trigonal Al2 In1 N2 P1 [P3m1] by PBEsol => bulk modulus B0 124 GPa
trigonal ordered CdTe0.125Se0.875 [P3m1] by PBEsol => bulk modulus B0 51 GPa
rhombohedral B6 Hf1 Y2 [R-3m] by r2SCAN => bulk modulus B0 194 GPa
cubic C1 In1 Mn3 [Pm-3m] by PET-OMat-S (machine-learned potential) => bulk modulus B0 112 GPa
tetragonal Co1 Fe2 Ni1 [I4/mmm] by MEAM (force field) (remark: doubtful: it relaxed to a cell whose proportions differ from the given one's by over 8%) => bulk modulus B0 199 GPa
rhombohedral Ag3 Li1 O2 [R-3m] by MACE-MPA-0 (machine-learned potential) => bulk modulus B0 60 GPa
Nb4P4SeS3 [C2] by SevenNet-0 (machine-learned potential) => bulk modulus B0 109 GPa
cubic Cu1 Ir3 [Pm-3m] by PBEsol => bulk modulus B0 322 GPa
rhombohedral As1 I6 P1 [R3] by PET-OMAD-S+D3(BJ) (machine-learned potential) => bulk modulus B0 22 GPa
tetragonal Co2 Pd1 Pt1 Si2 [P-4m2] by PBE => bulk modulus B0 188 GPa
monoclinic Ti1 W4 [C2/m] by PET-OMat-S (machine-learned potential) => bulk modulus B0 251 GPa
half-Heusler ScPdSb by PBEsol => bulk modulus B0 111 GPa
orthorhombic ordered Sc0.6Al0.4N [Immm] by MACE-MPA-0 (machine-learned potential) => bulk modulus B0 218 GPa
trigonal Al1 Ga3 In2 Sb6 [P31m] by r2SCAN => bulk modulus B0 48 GPa
monoclinic ordered Cd0.75Hg0.25S0.25Te0.25Se0.5 [Cm] by Stillinger-Weber (force field) => bulk modulus B0 52 GPa
MnFePdNi [P4mm] by PBEsol => bulk modulus B0 177 GPa